| Formula | Space group | Case | Theory | Result |
|---|---|---|---|---|
| Al2 Ba1 S2 Se2 | No. 66 | phosphorus replacing sulfur (P(S)), 1 out of 8 | DFT-HSE06 | lattice constant a 6.106 Å; lattice constant b 11.37 Å; lattice constant c 11.20 Å; mean distance from the doped site to its 2 nearest neighbours 2.356 Å; change in volume per atom 0.403 % |
| Pd3Ni3In14 | R3m | Tl substituting for In (next to 4 In and 3 Ni), 1 in 28 | DFT-r2SCAN | lattice constant a 13.24 Å; lattice constant c 8.088 Å; mean distance from the doped site to its 7 nearest neighbours 2.925 Å; change in volume per atom 0.379 % |
| C2 Hf1 Mo1 N1 Ti1 | No. 44 | - | DFT-r2SCAN | lattice constant a 3.134 Å; lattice constant b 4.342 Å; lattice constant c 9.548 Å; density 9.209 g/cm³; mean distance to the nearest neighbour 2.148 Å; mean distance from Hf to its 6 nearest neighbours 2.232 Å |
| CrB-type YSi | Cmcm | Pt substituting for Y, 25% Pt | DFT-r2SCAN | lattice constant a 4.418 Å; lattice constant b 10.28 Å; lattice constant c 3.786 Å; mean distance from the doped site to its 7 nearest neighbours 2.840 Å; change in volume per atom -1.991 % |